Simulation summary

- cubic NH₄BPO₄F (P2₁3), free carriers (electrons): r2SCAN+SOC Seebeck coefficient at 900 K and a carrier concentration of 1e+18 cm⁻³ -563 uV/K, Seebeck coefficient at 900 K and a carrier concentration of 1e+19 cm⁻³ -366 uV/K, Seebeck coefficient at 900 K and a carrier concentration of 1e+20 cm⁻³ -180 uV/K